crystal & symmetry & system & functional & remark & result \\
\hline
non-crystalline In-Zn oxide of metal composition In:Zn = 1:5 & - & Zn atom (bonded to 4 O at 1.87 to 2.08 Å), defect-free, quenched sample 1 & HSE06 on r2SCAN geometries & such values missed their lab check; a learned potential made the glass & ⁶⁷Zn quadrupole coupling C_Q (eQV_zz/h) 27.3 MHz \\
pair of neutral Li and Se atoms in vacuum & - & lowest electronic state found, relative to the separate atoms & scalar-relativistic PBE0 & not checked against measurements & V(r = 0.35 Å) 603.0 eV; V(r = 0.4 Å) 443.0 eV; V(r = 0.45 Å) 331.4 eV; V(r = 0.5 Å) 249.1 eV; V(r = 0.6 Å) 142.7 eV; V(r = 0.7 Å) 84.71 eV \\
4H-silicon carbide & P6_3mc & Mg_Si, in its lowest form at each charge & DD-r2SCAN & not checked against measurements & lowest eigenvalue of the elastic dipole tensor in charge state -2, with the Fermi level at the VBM (positive for lattice expansion) 9.8 eV; middle eigenvalue of the elastic dipole tensor, charge state -2, EF at the valence band maximum (positive for lattice expansion) 9.8 eV; largest principal elastic dipole component, q = -2, Fermi level referenced to and set at the VBM (positive sign for lattice dilation) 15.9 eV \\
zinc blende Al0.67Sc0.33N with Y on 16.7% of the cation sites & - & stress-free, one quasi-random Al24Sc16Y8N48 cell & DFT-LDA & the same calculation in HSE06 missed its lab check & computed VBM–CBM gap (counting any defect levels) 2.34 eV \\
wurtzite Al0.75Sc0.25N carrying Be on the cation sublattice at 4.17% site occupancy and O on the anion sublattice at 4.17% site occupancy & - & stress-free, one quasi-random Al34Sc12Be2N46O2 cell & r2SCAN+rVV10 & - & CN_eff(N) 3.8; mean N bond length 1.917 angstrom; CN_eff(O) 2.9; mean O bond length 1.841 angstrom \\
tungsten disilicide & I4/mmm & randomly distributed Si_W substitutional defects, 12.2 per 100 lattice sites, or 37% of the W sites, atoms at rest, averaged over directions & r2SCAN + Kubo-Greenwood on PBEsol geometries & not checked against measurements; the host has few or slow carriers, so it may be off severalfold; the lattice partly rebuilt itself on relaxing & residual resistivity ρ0 186 μΩ-cm; residual resistivity per unit defect concentration 15 μΩ cm per % of sites \\
reaction MoCp(CO)2(NO)* → Mo(CO)2(NO)* + (Cp)* on Mo(321) precovered with 1.8 (Cp) per nm² & - & 1.67 nm² cell & r2SCAN+rVV10//rev-vdW-DF2 & the same calculation in rev-vdW-DF2 missed its lab check on clean surfaces' barriers; an adsorbed state may be short-lived; the barrier may be far too high, as the path may not begin at the reactant's lowest pose & activation energy (Ea) relative to the adsorbed reactant state 1.61 eV \\
amorphous In-Zn-O (In:Zn = 2:1) containing one interstitial O2 molecule & - & at a site beside a void where it rests at charge 0 as a triplet O2 molecule, with O bonded to Zn at 2.20 Å, and O bonded to Zn at 2.22 Å & DD-PBE0 & a learned potential made the glass; not checked against measurements, and a related check on crystals missed; one site in one model; includes a lasting rearrangement of the glass & effective electron correlation energy (U) 0.05 eV \\
alpha-SnO & P4/nmm & Na on Sn's site, in the growth that favours it most, with chemical potentials relative to the elements of -1.54 eV for Na and 0 eV for Sn & r2SCAN+rVV10 with HSE06 band edges & an unsure finite-size correction; not checked against measurements & energy of formation for net charge -1 with the electron chemical potential at the VBM 0.60 eV; energy of defect formation with the Fermi level at the gap centre 0.46 eV \\
elementary step cyclo[CH2CH2CH2CH2CH2]* → cyclo[CH2CH2CH2CH2CH]* + H* on the W(110) surface & - & - & harmonic transition-state theory on optB88-vdW//rev-vdW-DF2 & the same calculation in rev-vdW-DF2 missed its lab check on barriers & log10(kf/s⁻¹) at 200 °C 6.3; log10(kf/s⁻¹) at 300 °C 7.3; log10(kf/s⁻¹) at 400 °C 8.1; log10 of the reverse rate constant in s⁻¹ at 300 °C, per site at unit coverages 3.2; log10 of the reaction probability per gas-surface collision at 300 °C -3.1 \\
CH3NCH adsorbate on IrSi(011) with Si termination, indexed with axes b < a < c & - & - & RPBE//rev-vdW-DF2 & the same calculation in rev-vdW-DF2 missed its lab check & formation energy relative to CH4(g), NH3(g) and H2(g) 2.42 eV \\
process SnH2(NH2)2(g) + e⁻ → SnH(NH2)2(g) + H⁺(g) + 2e⁻ & - & - & ωB97M-V//ωB97X-D3(BJ) & not checked against measurements & thermochemical threshold at 0 K 16.50 eV \\
the reaction CCCC* → 2 C2* on Si-terminated C54-TiSi2(111) & - & - & r2SCAN+rVV10//rev-vdW-DF2 & not checked against measurements; the surface itself rearranges & ΔE_rxn (species adsorbed separately) 0.21 eV \\
Ge dangling bond backed by two Ge atoms and one Si atom near the interface of SiO2 on Si0.25Ge0.75(001) at its own lattice constant & - & 0.5 Å into the Si0.25Ge0.75 from interface 2 & HSE06 hybrid DFT & one site in one model & net spin magnetic moment in charge state 0 1 μ_B; Ge–Si bond length, the shortest bond of the Ge atom, in charge state 0 2.466 angstrom; intrinsic atomic orbital (IAO) partial charge of Ge in charge state 0 -0.07 e; largest atomic Hirshfeld spin population, on Ge, charge state 0 0.59 μ_B \\
pair of neutral Fe and Ru atoms in vacuum & - & lowest electronic state found, relative to the separate atoms & scalar-relativistic Hartree-Fock & not checked against measurements & V(r = 1.2 Å) 43.01 eV; V(r = 1.3 Å) 28.49 eV; V(r = 1.4 Å) 20.17 eV; V(r = 1.5 Å) 14.60 eV; V(r = 1.6 Å) 10.28 eV; V(r = 1.8 Å) 5.225 eV \\
amorphous SiCN:H with a hydrogen content of 39 at.% (simulation cell Si36N22C28H54) & - & reaction Si-C + CH3OH → Si-OCH3 + H-C of one molecule with one Si-C bond, lowest found in a search over such bonds & r2SCAN on r2SCAN+rVV10 geometries & barely checked against measurements; the glass is a bond-switching model; probably about 0.2 eV too low, to judge by coupled cluster on molecules & barrier height ΔE‡ relative to the infinitely separated molecule and glass 0.68 eV \\
gas-phase reaction SiF3(SMe) → SiF3 + SMe & - & - & a collision-limit estimate on ωB97M-V//PBE0-D3(BJ) & not checked against measurements & log₁₀ of the upper-bound high-pressure-limit rate coefficient in s⁻¹ at 200 °C -25.0; log₁₀ of the upper-bound high-pressure-limit rate coefficient in s⁻¹ at 300 °C -17.4; log₁₀ of the upper-bound high-pressure-limit rate coefficient in s⁻¹ at 400 °C -12.1 \\
dissociation of adsorbed SiCl2N(CH3)2 into adsorbed N(CH3)2 and SiCl2 on the Si-terminated CoSi2(111) surface & - & - & RPBE//rev-vdW-DF2 & not checked against measurements & ΔE_rxn (species adsorbed separately) 0.32 eV \\
alpha-germanium selenide & Pnma & Sn_Se & DD-RSH-CAM & - & dNN(Sn–Ge) at q = 0 2.69 angstrom; Δr(Sn) from the lattice site, q = 0 0.09 angstrom; dNN(Sn–Ge) at q = -1 2.69 angstrom; Δr(Sn) from the lattice site, q = -1 0.14 angstrom; dNN(Sn–Ge) at q = -2 2.67 angstrom; Δr(Sn) from the lattice site, q = -2 0.06 angstrom \\
a Ga dangling bond (backed by three N) near the interface of SiO2 on the polar faces of Al0.25Ga0.75N & - & 0.6 Å into the Al0.25Ga0.75N from interface 1, the metal face, (0001), of Al0.25Ga0.75N against SiO2, total charge 0, reaction: Ga• + HCl → Ga-Cl + H & r2SCAN+rVV10 & one path at one site in one model; the released atom ends up bonded, not free; an end point may not be fully relaxed; may include a change elsewhere in the stack; more than one step, with one saddle converged; the path dips below its start; not checked against measurements & forward barrier height 0.37 eV \\
the gas-phase protolysis NbF5 + HCl → NbClF4 + HF & - & - & transition-state theory with Eckart tunneling on CCSD(T)//ωB97X-D3(BJ) & the same calculation in ωB97M-V missed its lab check on rates; its basis overbinds saddles with such heavy atoms, so the barrier is probably too low & log10 k at 100 °C (high-pressure limit, k in cm³ molecule⁻¹ s⁻¹) -17.2; log10 k at 200 °C (high-pressure limit, k in cm³ molecule⁻¹ s⁻¹) -16.3; log10 k at 300 °C (high-pressure limit, k in cm³ molecule⁻¹ s⁻¹) -15.6; log10 k at 400 °C (high-pressure limit, k in cm³ molecule⁻¹ s⁻¹) -15.2 \\
amorphous phase of In-Ga-Zn-O with 3:1:2 cation stoichiometry & - & In atom (bonded to 5 O at 2.04 to 2.34 Å), defect-free, quenched sample 7 & HSE06 on r2SCAN geometries & such values missed their lab check, which had only other elements; a learned potential made the glass & ¹¹⁵In NMR quadrupolar coupling parameter C_Q -404 MHz \\
a vacancy of Se beside a vacancy of Se in the same plane in free-standing monolayer 1T-SnSe2 & - & - & HSE06 hybrid DFT & - & maximum stable defect charge q_max 2 e; most negative stable charge state 0.00 e \\
N_O defect in a-In-Ga-O (In/Ga = 1/1) & - & at an O site originally bonded to Ga at 1.84 Å, Ga at 1.86 Å, In at 2.08 Å & DD-PBE0 & a learned potential made the glass; not checked against measurements, and a related check on crystals missed; a single hole may be bound too weakly; one site in one model & effective electron correlation energy (U) 0.03 eV \\